pristine RuAl (110) facet, surface Ru atom (bonded to 6 Al and 4 Ru, and to Cl and Al of the adsorbate; 0.1 Å above the adsorbate-free surface's top heavy atom) beside reacted AlMeCl2 (split into CH3AlCl (on Ru) and Cl (on Al and Ru)), coverage = 1.00/nm2 by RPBE ΔSCF on r2SCAN+rVV10 geometries (remark: its lab check passed, but had no case like this; its calibration, in a metal, may not carry over; other products may be lower) → binding energy of the Ru 3d5/2 photoemission line (zero at the Fermi level, calibrated using one measured line) 278.83 eV
(2×2)-O/Ru(0001) (0.25 ML, hcp hollow), surface Ru atom (bonded to 9 Ru, and to O and C of the adsorbate; 1.2 Å below the adsorbate-free surface's top heavy atom; one of 2 alike) beside reacted W(CO)6 (split into C5O5W (on Ru) and CO (on Ru)), coverage = 0.99/nm2 by PBEsol ΔSCF on r2SCAN+rVV10 geometries (remark: its lab check passed, but had no case like this; other products may be lower) → binding energy of the Ru 3d5/2 photoemission line (zero at the Fermi level, calibrated using one measured line) 279.85 eV, Ru 3d5/2 core-level shift with respect to the substrate line -0.14 eV
amorphous SiO2 bearing 4.1 silicon-bound CH3 groups per square nanometer, Ru atom (in O4Ru; bonded to 4 O) of reacted RuO4 (turned into CH3O4Ru (with CH3 from the slab, on Si)), coverage = 0.69/nm2 by HSE06 ΔSCF on r2SCAN+rVV10 geometries (remark: its lab check passed, but had no case like this; one small patch, and a learned potential made the glass; its calibration, in a metal, may not carry over; other products may be lower; less sure, as electrons probably drifted into a level that the hole pulls down; functionals disagree widely; less sure for a transition metal in a compound) → Ru 3d5/2 binding energy (referenced to the vacuum level of the adsorbate-free surface, calibrated to one measured line) 291.91 eV